Computed values

| Formula | Space group | Case | Method | Remark | Result |
|---|---|---|---|---|---|
| CrTiZr₂Hf₂N₆ | C2, monoclinic | - | r2SCAN+SOC | not the ground state | net spin moment 0.26 μB per atom |
| Ca2LaBiO6 | R-3 | - | HISS | - | calculated lowest direct bandgap 5.375 eV; GH 64.32 GPa; Young's modulus (Voigt–Reuss–Hill average) 164.8 GPa; elastic stiffness constant C11 235.7 GPa; elastic stiffness constant C12 102.4 GPa; elastic stiffness constant C13 71.93 GPa |
| beta-aluminium titanate | Cmcm, orthorhombic | +1.5% (100) biaxial strain, out-of-plane dimension fixed | PET-MAD-S 1.6 (machine-learned potential) | - | E(ε) − E(0) 5.595 meV per atom; average in-plane stress (tensile positive) 5.610 GPa |
| Sb2Se2ICl | C2/m | - | MACE-MPA-0+D3(BJ) (machine-learned potential) | - | K0 19 GPa |
| Zn2SSe | P-4m2 | +1.6% biaxial strain in the (001) plane | DFT-LDA | - | E(ε) − E(0) 2.874 meV per atom; average in-plane stress (tensile positive) 1.441 GPa |
| B₄P₃N | Imm2, orthorhombic | - | AFQMC | - | atomisation energy per atom 5.082 eV per atom |
| K2GaF5 | P4/mmm | - | DFT (PBEsol) | - | lowest zone-center optical phonon frequency (negative if imaginary) 52.92 cm^-1; mean clamped-ion dielectric constant 1.956; n∞ (orientational average) 1.399; birefringence n∥ − n⊥ relative to the optic axis 0.033 |
| La₂RbCsO₄ | P6̄m2, hexagonal | - | r2SCAN meta-GGA | - | enthalpy of formation -2.82 eV per atom |
| InZnTi₄N₂ | P6̄m2, hexagonal | - | MACE-MPA-0 (machine-learned potential) | without LO-TO splitting | top zone-centre optical mode 499 cm^-1 |
| Cd2Sn2AsP3 | C2 | - | PET-MAD-S 1.6 (machine-learned potential) | - | K0 59 GPa |
| Ti₂SSeTe₂ | Pm, monoclinic | - | optB88-vdW | - | mean density of states in a window of roughly ±0.2 eV centred on EF 0.383 states/eV per atom |
| IrCoGe₂ | Pmn2₁, orthorhombic | - | HSE06 hybrid DFT | doubtful: it relaxed to a cell whose proportions differ from the given one's by over 8%; without LO-TO splitting | top zone-centre optical mode 319 cm^-1 |
| W₂YNaO₈ | I4̄, tetragonal | - | DFT (PBEsol) | - | K0 82 GPa |
| arsenic(III) sulfide | Pmn2₁, orthorhombic | fixed P₂S₃ cell | PET-MAD-S 1.6+D3(BJ) (machine-learned potential) | - | lowest zone-center optical phonon frequency (negative if imaginary) 22.48 cm^-1 |
| AlGaBa₂ | R3m, rhombohedral | - | r2SCAN meta-GGA | - | enthalpy of formation -0.38 eV per atom |
| ScNaSSe | P3m1, trigonal | - | DFT (PBEsol) | doubtful | orientationally averaged effective hole mass (harmonic average) 0.428 m_e |